Calculated properties

At the r2SCAN+rVV10 level, FrCrTe2 (space group R3m) shows an energy above hull of 0.0 meV/atom, a density of 6.68 g/cm³ and a formation energy with spin-orbit coupling of -0.759 eV/atom. According to r²SCAN, HfSn(BO3)2 (space group R-3) has a hole mass (in the ab plane) of 1.7 m_e and a hole mass (along c) of 1.6 m_e. At the r²SCAN level, TaCo2Zn (space group Fm-3m) shows a permittivity at 633 nm (ε1) of 16 and a permittivity at 633 nm (ε2) of 22. At the r2SCAN+rVV10 level, La2MnSb4 (space group P-4m2) shows a calculated band gap of 0.00 eV. According to r²SCAN, Nb4MoRu3 (space group Pmmm) has a mean Bader basin volume (Nb) of 13.6 Å³, a mean Bader basin volume (Mo) of 17.2 Å³ and a mean Bader basin volume (Ru) of 18.7 Å³. At the r²SCAN level, Th2Zn17-type SmFeN shows a site moments without 4f moments (Sm) of -0.13 μB and a site moments without 4f moments (N) of 0.05 μB. At the r²SCAN level, Ag2Au8Ga (space group C2/m) shows a mean Bader basin volume (Ag) of 15.5 Å³, a mean Bader basin volume (Au) of 18.4 Å³ and a mean Bader basin volume (Ga) of 12.8 Å³. According to r2SCAN+rVV10, Cs3Pu2ZrSe6 (space group C2/m) has a states at Fermi level with spin-orbit coupling of 0.48 per eV per atom.